Calculated properties

Formula & Case & Functional & Remark & Quadrupole coupling C_Q of ⁷¹Ga [MHz] & Field-gradient asymmetry η \\
\hline
a-InGaZnO$_{4}$ model prepared by cooling at 270 K/ps & Ga atom (bonded to 4 O; 3.96 Å from the defect) at an O vacancy (charge 0; the missing O was bonded to 1 In and 2 Zn; nearest metals Zn at 1.4 Å, In at 1.7 Å, Zn at 1.8 Å, In at 3.2 Å and Zn at 3.5 Å) & DFT (r2SCAN) & such values missed their lab check; a learned potential made the glass; the structure isn't a minimum in HSE06 & 19.9 & 0.51 \\